Calculated properties

## (108) monoclinic Cs1 Ga6 Sb7 surface in P2_1
r²SCAN+rVV10 results
surface energy γ: 0.63 J m⁻²

## (101) tetragonal Fe1 Mn1 N2 surface in P-4m2
r2SCAN results
surface energy γ: 1.33 J m⁻²

## AlSb(BO3)2 in C2, (10-1) surface
r²SCAN+rVV10 results
surface energy γ: 1.12 J m⁻²

## (011) orthorhombic Ag1 As2 Se6 Tl1 Zn2 surface in I222
r2SCAN results
surface energy γ: 0.34 J m⁻²

## (20-3) triclinic As6 Co1 Os2 surface in P-1, spin-paired calculation
r2SCAN results
surface energy γ: 1.33 J m⁻²

## (107) tetragonal Pd5 Zn2 surface in I4/mmm
LDA results
surface energy γ: 1.76 J m⁻²

## (331) cubic La2 O7 Rh2 surface in Fd-3m
r2SCAN results
surface energy γ: 1.17 J m⁻²

## (001) monoclinic Ge1 Li1 Na1 P2 surface in P2/m
r2SCAN results
surface energy γ: 0.48 J m⁻²

## (120) orthorhombic Na1 Sb1 Sn1 Zn1 surface in P2_12_12_1
r2SCAN results
surface energy γ: 0.45 J m⁻²

## (100) tetragonal O6 Sb1 Sc1 Ti1 surface in P4_2nm
r2SCAN results
surface energy γ: 1.17 J m⁻²

## (110) monoclinic Se2 Te1 surface in C2
r²SCAN+rVV10 results
surface energy γ: 0.26 J m⁻²

## (110) tetragonal Al1 Ga1 Si2 Tc2 surface in P4mm
r2SCAN results
surface energy γ: 2.07 J m⁻²